a-InGaZnO (In:Ga:Zn = 2:3:1), In atom (bonded to 5 O and 1 H; to 5 O without the defect; 2.16 Å from the defect) at interstitial H (charge -1; as H on metal; nearest metals Ga at 1.6 Å, In at 2.2 Å, Ga at 3.0 Å, Zn at 3.0 Å and Ga at 3.3 Å) by LAK on r²SCAN geometries (remark: such values missed their lab check, which had only other elements; a learned potential made the glass; usually not the lowest form at this charge; includes a lasting rearrangement of the glass) => ¹¹⁵In nuclear quadrupole coupling constant (C_Q) 190 MHz
individual Ru atom on the (100) surface of Pd by transition-state theory on RPBE with PBEsol's prefactor (remark: the same calculation in r2SCAN+rVV10 missed its lab check on barriers; the slab's magnetism may be an artefact) => single-path hopping rate in the most favorable direction at 25 °C 1.6e-05 s⁻¹, single-path hopping rate in the most favorable direction at 100 °C 0.048 s⁻¹, single-path hopping rate in the most favorable direction at 250 °C 450 s⁻¹, single-path hopping rate in the most favorable direction at 400 °C 70000 s⁻¹
aqueous oxidation of the Si-C bond of Si(OH)3-CH3 (a cluster model of a low-k organosilicate) by H2O2 with F⁻, 3 further explicit waters, etchant at 1 mol/L, its parts already together, multistep oxidation by ωB97M-V/SMD//B3LYP-D4 (remark: this method missed its lab check; the change with temperature is unreliable; probably too high, as this functional overestimates saddles with a long O-O bond) => ΔG‡(80 °C, largest rise from reactants or any earlier minimum) 176.7 kJ mol⁻¹, log10(k_Eyring/s⁻¹) per bond at 80 °C with 1 mol/L pre-associated etchant -13.3
reaction cymene* → cyclo[C(C(CH3)2)CHCHC(CH3)CHCH]* + H* on Ru(10-11), cymene: p-cymene by RPBE//rev-vdW-DF2 (remark: not checked against measurements) => reaction energy with each species adsorbed separately -0.27 eV
O on C's site in a stack of monoclinic HfO2(001) between TaC(001) electrodes, 4.4 Å inside the electrode from interface 1, at a site bonded to 6 Ta, 7.5×10¹³ per cm² by r2SCAN (remark: one site in one model; not checked against measurements) => formation energy at the electrode's Fermi level (against O2 molecules and graphite) -2.63 eV
Hf0.5Zr0.5O2, tetragonal, S.G. P42/nmc, 37.5% of cation sites occupied by Ti, stress-free, one quasi-random Ti12Hf10Zr10O64 cell by r²SCAN+rVV10 (remark: the tetragonal cell is distorted, and is tetragonal only on average) => average volume per cation 32.43 Å³
amorphous InGaZnO4, O atom (bonded to 2 In and 1 Ga; 3.18 Å from the defect) at interstitial H (charge -1; as a hydroxyl; nearest metals Zn at 2.2 Å, Ga at 2.2 Å, Ga at 2.6 Å, Zn at 2.8 Å and In at 3.1 Å) by HSE06 on r²SCAN geometries (remark: such values missed their lab check; a learned potential made the glass; metals trap two of the electrons, and in HSE06 such forms are almost never as stable as charge +1; includes a lasting rearrangement of the glass) => ¹⁷O C_Q 5.55 MHz
Si adatom on TiSi(010) (FeB prototype, Si/Ti termination), ideal cut by PBEsol + transition-state theory with r²SCAN vibrations (remark: the same calculation in r2SCAN missed its lab check on pure metals' adatoms; this ideal face wouldn't be stable in equilibrium) => log10 of the defect diffusion coefficient in cm²/s at 300 °C perpendicular to [001] -6.1
a-SiO2 with an OH site density of 4.1 sites/nm², reaction O-H* + AlMe2(OiPr) → O-AlMe(OiPr)* + CH4 (AlMe2(OiPr) = isopropoxodimethylaluminium), 1.45 nm² cell by r²SCAN+rVV10 (remark: this method missed its lab check on barriers; one patch of a glass that a learned potential made; the adsorbed and transition states count from slightly different forms of the surface; the slab has a lower form) => transition-state energy relative to the adsorbed state 0.60 eV
tin at the coincidence-site-lattice interface between copper (111) and tantalum-terminated rock-salt TaN(111), one solute atom per 0.72 nm², matched at 13:9 surface cells, rotated by 13.9°, TaN strained by -2.3% and -2.3% by PBEsol (remark: the same calculation in r2SCAN missed its lab check; an idealized interface, with no sites tried inside the TaN; the partner has distorted; the conductor would break within itself first) => change in ideal work of separation per segregant atom, Rice-Wang thermodynamic model, segregant on the Cu fracture surface (negative if embrittling) -1.09 eV
gas-phase reaction CoCp(CO) + SiF(OH)(OSiH3)2 → CoH(OSiF(OSiH3)2)Cp(CO), second reactant: a molecular model of a silanol beside a fluoride; surface modeled: silica by PBE0-D3(BJ)//ωB97X-D3(BJ) (remark: not checked against measurements) => enthalpy barrier at 298 K with respect to the free reactants on the triplet potential energy surface 107.4 kJ mol⁻¹
TiCl3 adsorbed on the N/Ti-terminated TiN(100) surface by rev-vdW-DF2 (remark: this method missed its lab check) => ΔE_ads (negative for stable adsorption) -3.32 eV, E_f [reference phases: Ti(s), HCl(g), H2(g)] -6.00 eV